Relaxed structures from a DFT study of F on Se's site at the I2 stacking fault on (0001) in CdSe (P63mc)

They can include metastable forms and reference structures, such as a clean host or a free molecule. Learned potentials proposed many of the starting structures, and made any amorphous part.

A guest at one site (Cd96FSe95, charge +1), relaxed in r2SCAN:
192
Lattice="13.0197 -7.5169 0 0 15.0338 0 -2.1699 -1.2528 28.3137" pbc="T T T"
Cd 6.509 -3.759 0.003
Cd 10.85 -3.761 0.006
Cd 4.339 -0.003 0.003
Cd 8.676 -0.006 0.001
Cd 2.17 3.754 0.003
Cd 6.505 3.752 0.013
Cd 0.002 7.511 0.003
Cd 4.336 7.512 0.001
Cd 2.171 11.272 0.006
Cd -0.001 15.03 0.004
Se 6.493 -3.762 2.667
Se 10.846 -3.765 2.67
Se -0.008 -0.008 2.668
Se 4.327 -0.007 2.666
Se 8.661 -0.005 2.665
Se 2.16 3.746 2.667
Se 6.492 3.745 2.678
Se 10.844 3.748 2.657
Se -0.008 7.499 2.667
Se 4.329 7.498 2.665
Se 8.671 7.512 2.657
Se 2.165 11.27 2.67
Cd 10.84 -6.273 3.538
Cd 8.67 -2.514 3.529
Cd 2.16 1.244 3.543
Cd 10.839 1.241 3.524
Cd 8.671 5.003 3.517
Cd 2.161 8.76 3.529
Cd 6.497 8.762 3.524
Cd -0.01 12.519 3.539
Cd 4.329 -2.505 3.556
Cd 6.491 1.239 3.558
Cd -0.002 4.997 3.556
Cd 4.321 4.997 3.558
Se 10.834 -6.28 6.208
Se 4.322 -2.492 6.227
Se 8.664 -2.519 6.196
Se 2.148 1.237 6.217
Se 6.469 1.225 6.23
Se 10.833 1.232 6.192
Se 0.005 4.984 6.227
Se 4.298 4.985 6.23
Se 8.663 4.998 6.184
Se 2.153 8.758 6.196
Se 6.486 8.761 6.192
Se -0.019 12.518 6.208
Cd 6.496 3.747 7.046
Cd 6.491 -3.768 7.061
Cd 10.833 -3.768 7.062
Cd -0.016 -0.012 7.082
Cd 4.294 0.001 7.148
Cd 8.662 -0.014 7.063
Cd 2.15 3.714 7.148
Cd 10.828 3.738 7.052
Cd -0.015 7.501 7.062
Cd 4.322 7.504 7.063
Cd 8.654 7.503 7.052
Cd 2.156 11.261 7.062
Se 6.488 -3.766 9.732
Se 10.831 -3.767 9.733
Se 8.651 -0.017 9.733
Se 10.812 3.723 9.722
Se 6.509 3.755 9.719
Se -0.015 7.497 9.732
Se 4.313 7.496 9.733
Se 8.633 7.498 9.722
Se 2.156 11.258 9.733
Se -0.055 -0.035 9.765
Se 4.261 0.02 9.844
Se 2.15 3.675 9.844
Cd 10.785 -6.273 10.574
Cd 4.325 -2.527 10.601
Cd 8.659 -2.521 10.603
Cd 10.827 1.223 10.602
Cd 6.492 1.261 10.568
Cd -0.023 5.005 10.601
Cd 4.34 4.987 10.568
Cd 8.673 5.005 10.615
Cd 2.148 8.755 10.603
Cd 6.475 8.761 10.602
Cd -0.037 12.472 10.575
Cd 2.053 1.182 10.731
F 1.683 0.969 13.081
Se 10.849 -6.309 13.237
Se 6.57 1.22 13.248
Se 4.344 5.075 13.248
Se -0.037 12.546 13.237
Se 8.698 -2.499 13.266
Se 4.285 -2.4 13.265
Se 10.91 1.209 13.265
Se 0.067 4.907 13.265
Se 8.644 4.988 13.276
Se 2.187 8.778 13.266
Se 6.504 8.839 13.265
Cd 10.909 -1.311 14.148
Cd 2.074 -1.163 14.058
Cd 0.034 2.372 14.058
Cd 4.322 10.099 14.148
Cd 8.711 -4.999 14.153
Cd 6.521 -1.287 14.18
Cd 8.766 2.473 14.152
Cd 10.803 6.234 14.163
Cd 2.149 6.287 14.18
Cd 6.526 6.351 14.152
Cd 0.029 10.039 14.152
Cd 4.87 2.808 14.356
Se 2.183 -1.17 16.707
Se 0.081 2.471 16.707
Se 8.721 -5.013 16.802
Se 6.552 -1.254 16.818
Se 10.897 -1.257 16.799
Se 8.696 2.505 16.805
Se 2.193 6.297 16.818
Se 6.52 6.274 16.805
Se 10.862 6.268 16.81
Se 0.022 10.055 16.802
Se 4.362 10.062 16.799
Se 4.361 2.515 16.865
Cd 10.922 -3.779 17.645
Cd 2.191 11.344 17.645
Cd 6.554 -3.763 17.705
Cd 0.008 0.002 17.708
Cd 4.376 -0.032 17.695
Cd 8.73 -0.001 17.702
Cd 2.163 3.802 17.695
Cd 10.862 3.765 17.705
Cd 8.694 7.52 17.705
Cd 0.02 7.553 17.705
Cd 4.367 7.557 17.702
Cd 6.561 3.785 17.75
Se 10.885 -3.761 20.306
Se 0.016 0.006 20.348
Se 4.353 0.004 20.34
Se 2.182 3.764 20.34
Se 2.188 11.303 20.306
Se 6.534 -3.755 20.353
Se 8.702 0.001 20.351
Se 6.534 3.77 20.384
Se 10.866 3.763 20.354
Se 0.018 7.531 20.353
Se 4.355 7.531 20.351
Se 8.695 7.524 20.354
Cd 8.715 -4.999 21.228
Cd 10.873 -1.262 21.227
Cd 2.185 -1.247 21.245
Cd 6.528 -1.248 21.235
Cd 0.015 2.511 21.245
Cd 4.352 2.51 21.234
Cd 2.186 6.272 21.235
Cd 10.863 6.268 21.24
Cd 0.031 10.043 21.228
Cd 4.347 10.043 21.227
Cd 8.708 2.501 21.256
Cd 6.523 6.286 21.256
Se 8.693 -5.006 23.884
Se 2.178 -1.25 23.894
Se 6.517 -1.25 23.89
Se 10.861 -1.256 23.883
Se 0.009 2.507 23.894
Se 4.347 2.506 23.887
Se 8.69 2.504 23.906
Se 2.178 6.264 23.89
Se 6.517 6.269 23.906
Se 10.858 6.266 23.893
Se 0.014 10.026 23.884
Se 4.345 10.029 23.883
Cd 6.518 -3.758 24.771
Cd 10.858 -3.757 24.781
Cd 0.007 0.001 24.78
Cd 4.349 0.003 24.779
Cd 8.691 -0.007 24.777
Cd 2.18 3.76 24.779
Cd 6.515 3.758 24.78
Cd 10.865 3.759 24.777
Cd 0.007 7.519 24.771
Cd 4.343 7.525 24.777
Cd 8.691 7.525 24.777
Cd 2.179 11.277 24.781
Se 6.511 -3.764 27.433
Se 10.85 -3.763 27.437
Se -0.001 -0.004 27.438
Se 4.338 -0.002 27.437
Se 8.68 -0.009 27.436
Se 2.17 3.753 27.437
Se 6.505 3.752 27.44
Se 10.853 3.755 27.436
Se -0.002 7.515 27.433
Se 4.335 7.516 27.436
Se 8.681 7.516 27.436
Se 2.169 11.273 27.437
Cd 8.681 2.5 28.306
Cd 6.508 6.263 28.306

A guest at one site (Cd96FSe95, charge +1), relaxed in r2SCAN:
192
Lattice="13.0197 -7.5169 0 0 15.0338 0 -2.1699 -1.2528 28.3137" pbc="T T T"
Cd 0.005 -0.001 0.008
Cd 4.339 0 0.009
Cd 2.172 3.753 0.009
Se 6.515 -3.764 2.657
Se 10.853 -3.76 2.661
Se 0.011 0.001 2.674
Se 4.339 0.001 2.676
Se 8.687 -0.002 2.656
Se 2.174 3.748 2.675
Se 6.517 3.757 2.659
Se 10.853 3.756 2.657
Se 0.005 7.517 2.658
Se 4.344 7.516 2.656
Se 8.681 7.513 2.659
Se 2.174 11.27 2.659
Cd 10.85 -6.267 3.522
Cd 4.346 -2.513 3.522
Cd 8.681 -2.506 3.524
Cd 6.52 1.251 3.522
Cd 10.855 1.252 3.53
Cd 0.003 5.013 3.522
Cd 4.347 5.012 3.521
Cd 8.686 5.009 3.53
Cd 2.175 8.765 3.53
Cd 6.513 8.766 3.531
Cd 0.003 12.522 3.523
Cd 2.175 1.25 3.566
Se 10.844 -6.266 6.192
Se 4.348 -2.524 6.191
Se 8.676 -2.503 6.191
Se 6.53 1.255 6.191
Se 10.856 1.254 6.197
Se -0.001 5.017 6.192
Se 4.356 5.013 6.191
Se 8.693 5.009 6.198
Se 2.179 8.76 6.198
Se 6.512 8.764 6.198
Se 0.007 12.514 6.192
Se 2.179 1.248 6.253
Cd 10.846 -3.756 7.039
Cd -0.025 -0.022 7.043
Cd 4.384 -0.025 7.04
Cd 2.177 3.791 7.043
Cd 6.52 -3.769 7.07
Cd 8.694 -0.003 7.07
Cd 6.523 3.759 7.059
Cd 10.857 3.755 7.076
Cd 0.003 7.522 7.068
Cd 4.347 7.513 7.076
Cd 8.677 7.511 7.068
Cd 2.176 11.264 7.06
Se 6.517 -3.771 9.738
Se 10.828 -3.746 9.711
Se -0.036 -0.029 9.74
Se 4.407 -0.038 9.733
Se 8.695 0 9.738
Se 2.177 3.805 9.739
Se 6.53 3.764 9.728
Se 10.868 3.762 9.745
Se 0.005 7.517 9.736
Se 4.346 7.499 9.745
Se 8.683 7.513 9.737
Se 2.175 11.255 9.728
Cd 2.191 1.241 10.052
Cd 10.827 -6.228 10.58
Cd 4.339 -2.557 10.619
Cd 8.664 -2.496 10.625
Cd 6.554 1.28 10.619
Cd 10.859 1.256 10.619
Cd -0.042 5.013 10.58
Cd 4.386 5.01 10.64
Cd 8.7 5.011 10.617
Cd 2.18 8.752 10.618
Cd 6.512 8.76 10.619
Cd 0.024 12.489 10.64
Se 10.833 -6.301 13.25
Se 4.355 -2.473 13.269
Se 8.721 -2.529 13.281
Se 6.489 1.223 13.269
Se 10.867 1.307 13.279
Se 4.289 4.882 13.291
Se 0.024 5.045 13.25
Se 8.672 5.01 13.275
Se 6.472 8.728 13.279
Se 2.168 8.777 13.275
Se 0.086 12.637 13.291
F 2.579 1.017 13.645
Cd 8.633 -5.047 14.153
Cd 6.556 -1.28 14.164
Cd 10.858 -1.194 14.154
Cd 2.266 -1.126 14.177
Cd 4.278 2.359 14.177
Cd 8.654 2.503 14.161
Cd 6.459 6.202 14.156
Cd 10.855 6.219 14.179
Cd 2.212 6.282 14.179
Cd 4.329 10.046 14.161
Cd 0.029 10.097 14.156
Cd -0.383 2.727 14.33
Se 8.687 -5.017 16.806
Se 6.513 -1.255 16.815
Se 10.858 -1.257 16.806
Se 2.179 -1.217 16.812
Se 4.313 2.48 16.812
Se 8.669 2.497 16.811
Se 2.165 6.282 16.821
Se 6.49 6.254 16.807
Se 10.832 6.259 16.82
Se -0.002 10.045 16.807
Se 4.342 10.036 16.811
Se 0.019 2.495 16.866
Cd 6.519 -3.758 17.706
Cd 10.836 -3.751 17.733
Cd -0.017 -0.043 17.724
Cd 4.355 -0.009 17.747
Cd 8.684 -0.008 17.706
Cd 6.494 3.746 17.689
Cd 10.835 3.749 17.71
Cd 2.198 3.794 17.724
Cd -0.009 7.541 17.703
Cd 4.34 7.534 17.71
Cd 8.655 7.513 17.702
Cd 2.172 11.295 17.688
Se 6.502 3.756 20.344
Se 2.168 11.283 20.343
Se 6.511 -3.76 20.357
Se 10.845 -3.757 20.373
Se -0.003 -0.001 20.367
Se 4.344 -0.003 20.386
Se 8.681 -0.001 20.357
Se 2.169 3.761 20.367
Se 10.845 3.757 20.359
Se -0.001 7.523 20.354
Se 4.338 7.522 20.359
Se 8.675 7.514 20.353
Cd 10.852 -1.244 21.248
Cd 8.672 2.506 21.239
Cd 2.168 6.272 21.244
Cd 6.506 6.259 21.239
Cd 10.842 6.262 21.245
Cd 0.002 10.029 21.24
Cd 4.335 10.03 21.24
Cd 8.673 -5.019 21.25
Cd 2.167 -1.257 21.254
Cd 6.52 -1.259 21.253
Cd -0.002 2.506 21.251
Cd 4.341 2.509 21.255
Se 8.681 -5.014 23.903
Se 2.169 -1.254 23.906
Se 6.512 -1.254 23.905
Se 10.852 -1.254 23.901
Se 0.001 2.504 23.903
Se 4.339 2.506 23.906
Se 8.68 2.506 23.894
Se 2.17 6.263 23.898
Se 6.511 6.263 23.894
Se 10.849 6.264 23.899
Se 0.002 10.025 23.895
Se 4.338 10.025 23.895
Cd 6.509 -3.762 24.778
Cd 10.85 -3.759 24.783
Cd -0.002 -0.002 24.783
Cd 4.34 -0.002 24.782
Cd 8.682 0.002 24.777
Cd 2.169 3.76 24.784
Cd 6.512 3.759 24.779
Cd 10.85 3.758 24.777
Cd 0.001 7.52 24.776
Cd 4.341 7.518 24.771
Cd 8.679 7.513 24.782
Cd 2.17 11.274 24.784
Se 6.512 -3.761 27.437
Se 10.855 -3.761 27.442
Se 0.002 -0.002 27.442
Se 4.339 -0.003 27.441
Se 8.683 0 27.435
Se 2.169 3.756 27.443
Se 6.513 3.757 27.436
Se 10.853 3.76 27.438
Se 0.003 7.517 27.434
Se 4.343 7.515 27.43
Se 8.685 7.513 27.442
Se 2.172 11.277 27.443
Cd 8.682 -5.013 28.31
Cd 6.513 -1.254 28.306
Cd 4.343 2.505 28.309
Cd 8.683 2.505 28.308
Cd -2.167 6.264 28.308
Cd 2.173 6.265 28.307
Cd 6.511 6.263 28.309
Cd 0.001 10.021 28.31
Cd 4.342 10.019 28.307

A guest at one site (Cd96FSe95, charge +1), relaxed in r2SCAN:
192
Lattice="13.0197 -7.5169 0 0 15.0338 0 -2.1699 -1.2528 28.3137" pbc="T T T"
Cd 4.334 -0.005 0.003
Cd 8.686 -0.005 0.001
Cd 2.162 3.756 0.003
Cd 6.51 3.759 0.001
Cd 10.857 3.756 -0.001
Cd 4.338 7.525 0.001
Cd 8.681 7.524 -0.001
Se 6.509 -3.756 2.65
Se 0.001 7.515 2.65
Se 10.852 -3.757 2.651
Se 0 0 2.652
Se 4.338 -0.001 2.662
Se 8.682 -0.001 2.659
Se 2.168 3.757 2.662
Se 6.51 3.759 2.661
Se 10.851 3.758 2.657
Se 4.34 7.519 2.659
Se 8.68 7.518 2.657
Se 2.172 11.277 2.651
Cd 10.85 -6.262 3.526
Cd 4.34 -2.508 3.534
Cd 8.68 -2.509 3.526
Cd 2.167 1.251 3.534
Cd 6.51 1.252 3.531
Cd 10.854 1.252 3.527
Cd -0.002 5.012 3.534
Cd 4.339 5.012 3.531
Cd 8.681 5.012 3.532
Cd 2.167 8.772 3.526
Cd 6.511 8.774 3.527
Cd 0.002 12.528 3.526
Se 10.848 -6.262 6.189
Se 4.34 -2.508 6.198
Se 8.68 -2.509 6.189
Se 2.169 1.252 6.2
Se 6.511 1.252 6.198
Se 10.853 1.255 6.19
Se -0.002 5.013 6.198
Se 4.34 5.013 6.198
Se 8.682 5.013 6.197
Se 2.167 8.772 6.189
Se 6.513 8.772 6.19
Se 0.001 12.526 6.189
Cd 6.512 -3.76 7.066
Cd 10.848 -3.759 7.065
Cd -0.006 -0.004 7.053
Cd 4.34 -0.002 7.062
Cd 8.686 -0.004 7.05
Cd 2.169 3.76 7.062
Cd 6.512 3.759 7.061
Cd 10.853 3.758 7.064
Cd 0 7.52 7.066
Cd 4.34 7.525 7.05
Cd 8.681 7.52 7.064
Cd 2.168 11.274 7.065
Se 6.514 -3.76 9.734
Se 10.847 -3.76 9.733
Se -0.026 -0.015 9.723
Se 4.34 0.005 9.736
Se 8.706 -0.015 9.721
Se 2.174 3.756 9.736
Se 6.506 3.756 9.735
Se 10.854 3.757 9.732
Se 0.001 7.521 9.734
Se 4.34 7.547 9.721
Se 8.68 7.521 9.732
Se 2.167 11.274 9.733
Cd 10.843 -6.259 10.612
Cd 4.34 -2.509 10.581
Cd 8.679 -2.513 10.612
Cd 2.137 1.234 10.552
Cd 6.544 1.234 10.551
Cd 10.856 1.259 10.612
Cd -0.003 5.013 10.581
Cd 4.34 5.05 10.552
Cd 8.683 5.013 10.58
Cd 2.163 8.772 10.612
Cd 6.518 8.772 10.612
Cd 0.002 12.52 10.612
Se 2.123 1.226 13.248
Se 6.557 1.226 13.248
Se 4.34 5.066 13.248
Se 10.855 -6.254 13.281
Se 4.34 -2.527 13.252
Se 8.67 -2.506 13.281
Se 10.845 1.263 13.28
Se -0.018 5.022 13.252
Se 8.699 5.022 13.251
Se 2.164 8.761 13.281
Se 6.516 8.761 13.28
Se 0.011 12.527 13.281
Cd 4.34 2.506 13.535
Cd 10.834 -1.243 14.149
Cd 10.866 6.273 14.148
Cd 4.34 10.004 14.149
Cd 8.68 -5.011 14.169
Cd 2.193 -1.289 14.155
Cd 6.488 -1.289 14.155
Cd -0.02 2.543 14.155
Cd 8.7 2.543 14.155
Cd 2.128 6.263 14.155
Cd 6.553 6.263 14.155
Cd 0 10.023 14.169
Se 8.68 -5.011 16.828
Se 10.877 -1.268 16.805
Se 2.219 -1.149 16.811
Se 6.461 -1.149 16.811
Se 0.114 2.496 16.811
Se 8.566 2.497 16.811
Se 2.235 6.17 16.811
Se 6.445 6.17 16.811
Se 10.823 6.249 16.805
Se 0 10.023 16.828
Se 4.34 10.054 16.805
F 4.34 2.506 17.402
Cd 10.906 -3.788 17.681
Cd 6.508 -3.695 17.682
Cd -0.031 -0.018 17.692
Cd 8.711 -0.018 17.692
Cd 10.794 3.729 17.681
Cd 0.054 7.483 17.682
Cd 8.627 7.483 17.681
Cd 4.34 7.553 17.692
Cd 2.173 11.338 17.681
Cd 4.34 0.144 17.765
Cd 2.294 3.687 17.765
Cd 6.386 3.687 17.766
Se 10.862 -3.766 20.334
Se 6.511 -3.744 20.334
Se -0.011 -0.006 20.342
Se 8.691 -0.006 20.342
Se 10.838 3.751 20.334
Se 0.013 7.511 20.334
Se 4.34 7.53 20.342
Se 8.667 7.511 20.334
Se 2.169 11.29 20.334
Se 4.34 0.037 20.383
Se 2.202 3.74 20.383
Se 6.478 3.74 20.384
Cd 8.68 -5.011 21.214
Cd 10.864 -1.261 21.229
Cd 2.158 -1.249 21.238
Cd 6.522 -1.249 21.238
Cd -0.003 2.494 21.238
Cd 8.683 2.494 21.238
Cd 2.179 6.273 21.238
Cd 6.501 6.273 21.238
Cd 10.836 6.256 21.229
Cd 0 10.023 21.214
Cd 4.34 10.039 21.229
Cd 4.34 2.506 21.349
Se 8.68 -5.011 23.87
Se 2.171 -1.251 23.887
Se 6.509 -1.251 23.888
Se 10.851 -1.254 23.88
Se 0.002 2.505 23.887
Se 8.678 2.506 23.887
Se 2.171 6.262 23.888
Se 6.509 6.263 23.888
Se 10.849 6.264 23.881
Se 0 10.023 23.869
Se 4.34 10.024 23.88
Se 4.34 2.506 23.971
Cd 6.513 -3.761 24.767
Cd 10.847 -3.76 24.766
Cd -0.002 -0.001 24.774
Cd 4.34 -0.02 24.801
Cd 8.682 -0.002 24.772
Cd 2.153 3.768 24.801
Cd 6.527 3.768 24.799
Cd 10.854 3.757 24.767
Cd -0.001 7.521 24.767
Cd 4.34 7.52 24.772
Cd 8.681 7.521 24.767
Cd 2.167 11.273 24.766
Se 6.511 -3.759 27.422
Se 10.85 -3.759 27.422
Se 0 0 27.429
Se 8.681 -0.001 27.427
Se 6.514 3.761 27.448
Se 10.851 3.759 27.422
Se 0 7.518 27.422
Se 4.34 7.518 27.427
Se 8.68 7.518 27.422
Se 2.169 11.276 27.422
Se 4.339 -0.006 27.45
Se 2.165 3.761 27.45
Cd 4.339 -5.009 28.304
Cd 8.681 -5.011 28.305
Cd -2.168 6.263 28.304
Cd 10.849 6.264 28.306
Cd 0.001 10.023 28.305

A guest at one site (Cd96FSe95, charge +1), relaxed in r2SCAN:
192
Lattice="13.0197 -7.5169 0 0 15.0338 0 -2.1699 -1.2528 28.3137" pbc="T T T"
Cd 10.835 -3.758 0.003
Cd 4.331 0 0.009
Cd 8.675 0.004 0.002
Cd 13.005 0.006 0.005
Cd 2.158 3.756 0.001
Cd 6.501 3.76 0.01
Cd 10.843 3.757 0.006
Cd 4.334 7.524 0.001
Cd 8.673 7.521 0.012
Cd 2.159 11.285 0.004
Se 6.508 -3.763 2.658
Se 10.849 -3.763 2.662
Se 0.003 -0.002 2.653
Se 4.341 -0.002 2.665
Se 8.679 -0.001 2.66
Se 2.171 3.754 2.66
Se 6.51 3.755 2.666
Se 10.852 3.758 2.664
Se 0 7.515 2.664
Se 4.342 7.513 2.66
Se 8.681 7.515 2.669
Se 2.17 11.275 2.664
Cd 10.856 -6.27 3.542
Cd 4.341 -2.508 3.542
Cd 8.678 -2.508 3.535
Cd 2.169 1.25 3.542
Cd 6.51 1.25 3.547
Cd 10.849 1.251 3.54
Cd 0.002 5.006 3.538
Cd 4.339 5.008 3.542
Cd 8.68 5.007 3.543
Cd 2.174 8.767 3.538
Cd 6.508 8.767 3.544
Cd 0.002 12.531 3.544
Se 10.87 -6.28 6.205
Se 4.35 -2.507 6.205
Se 8.687 -2.511 6.199
Se 2.182 1.247 6.206
Se 6.517 1.246 6.211
Se 10.856 1.246 6.202
Se 0.019 4.998 6.202
Se 4.348 4.999 6.207
Se 8.684 5 6.207
Se 2.192 8.758 6.203
Se 6.512 8.756 6.209
Se 0.011 12.531 6.208
Cd 6.518 -3.769 7.069
Cd 10.86 -3.768 7.056
Cd 0.023 -0.001 7.104
Cd 4.347 -0.004 7.088
Cd 8.687 -0.008 7.08
Cd 2.186 3.746 7.094
Cd 6.514 3.75 7.089
Cd 10.861 3.754 7.069
Cd 0.013 7.509 7.056
Cd 4.35 7.495 7.102
Cd 8.692 7.51 7.066
Cd 2.18 11.265 7.066
Se 6.524 -3.778 9.736
Se 10.866 -3.774 9.723
Se 8.69 -0.008 9.749
Se 10.872 3.753 9.737
Se 0.02 7.507 9.723
Se 8.704 7.508 9.734
Se 2.188 11.256 9.734
Se 0.053 0.007 9.776
Se 4.355 -0.011 9.76
Se 2.195 3.742 9.767
Se 6.525 3.748 9.761
Se 4.358 7.465 9.775
Cd 10.873 -6.276 10.598
Cd 4.356 -2.527 10.601
Cd 8.698 -2.524 10.588
Cd 6.521 1.244 10.62
Cd 10.873 1.242 10.587
Cd 0.01 5.003 10.579
Cd 8.704 5.005 10.601
Cd 6.527 8.749 10.597
Cd 2.19 8.752 10.598
Cd 0.025 12.52 10.598
Cd 2.219 1.256 10.684
Cd 4.359 4.965 10.684
Se 0.004 5.006 13.25
Se 10.882 -6.277 13.268
Se 4.353 -2.527 13.269
Se 8.716 -2.542 13.256
Se 6.566 1.218 13.303
Se 10.897 1.235 13.256
Se 8.702 5.007 13.269
Se 2.195 8.744 13.268
Se 6.529 8.748 13.267
Se 0.026 12.519 13.268
Se 2.252 1.271 13.381
Se 4.363 4.927 13.38
Cd 8.703 -5.041 14.142
Cd 2.186 -1.275 14.145
Cd 6.546 -1.311 14.111
Cd 10.857 -1.26 14.146
Cd 0.023 2.514 14.108
Cd 8.746 2.499 14.111
Cd 2.172 6.236 14.107
Cd 6.535 6.258 14.145
Cd 10.877 6.252 14.138
Cd 0.036 10.013 14.142
Cd 4.362 10.001 14.138
Cd 4.459 2.435 14.272
F 4.829 2.22 16.626
Se 8.618 -5.059 16.803
Se 10.89 -1.279 16.807
Se 6.547 -1.24 16.772
Se 2.223 -1.147 16.808
Se -0.057 2.477 16.787
Se 8.685 2.462 16.772
Se 6.442 6.161 16.808
Se 2.164 6.323 16.787
Se 10.838 6.276 16.801
Se 4.322 10.022 16.801
Se 0.007 10.096 16.803
Cd 4.438 0.088 17.596
Cd 6.48 3.625 17.595
Cd 10.762 -3.794 17.688
Cd 6.476 -3.747 17.692
Cd -0.012 -0.025 17.73
Cd 8.731 -0.032 17.689
Cd 10.82 3.778 17.692
Cd 4.354 7.535 17.73
Cd 8.625 7.454 17.691
Cd -0.015 7.606 17.688
Cd 2.195 11.35 17.69
Cd 1.639 4.062 17.909
Se 4.326 0.062 20.247
Se 6.447 3.735 20.247
Se 10.821 -3.751 20.342
Se 6.484 -3.736 20.342
Se 8.666 0.005 20.336
Se 10.815 3.765 20.342
Se -0.023 7.534 20.342
Se 8.648 7.515 20.342
Se 2.154 11.299 20.342
Se -0.025 0.01 20.369
Se 2.138 3.774 20.422
Se 4.317 7.529 20.369
Cd 8.646 -5.007 21.233
Cd 2.176 -1.224 21.205
Cd 6.476 -1.221 21.203
Cd 10.831 -1.244 21.244
Cd 8.633 2.515 21.203
Cd 6.485 6.241 21.206
Cd 10.818 6.264 21.242
Cd -0.023 10.045 21.232
Cd 4.321 10.046 21.243
Cd -0.061 2.503 21.28
Cd 4.346 2.5 21.274
Cd 2.14 6.314 21.281
Se 8.656 -5.006 23.884
Se 2.167 -1.238 23.861
Se 6.483 -1.237 23.859
Se 10.832 -1.245 23.893
Se -0.028 2.511 23.918
Se 4.316 2.517 23.902
Se 8.649 2.517 23.858
Se 2.149 6.281 23.919
Se 6.492 6.255 23.862
Se 10.831 6.271 23.891
Se -0.018 10.037 23.884
Se 4.322 10.031 23.892
Cd 6.491 -3.74 24.768
Cd 10.815 -3.749 24.79
Cd -0.008 -0.007 24.776
Cd 4.325 0.004 24.788
Cd 8.654 0.013 24.759
Cd 2.142 3.772 24.791
Cd 6.497 3.766 24.791
Cd 10.821 3.761 24.766
Cd -0.028 7.538 24.79
Cd 4.34 7.524 24.777
Cd 8.654 7.519 24.769
Cd 2.153 11.292 24.77
Se 6.501 -3.751 27.424
Se 10.836 -3.755 27.441
Se -0.006 -0.002 27.429
Se 4.331 0.003 27.436
Se 8.669 0.005 27.417
Se 2.161 3.761 27.441
Se 6.501 3.761 27.439
Se 10.837 3.758 27.422
Se -0.012 7.523 27.442
Se 4.337 7.52 27.431
Se 8.667 7.519 27.425
Se 2.16 11.281 27.425
Cd 4.331 -5.005 28.311
Cd 10.838 6.264 28.306
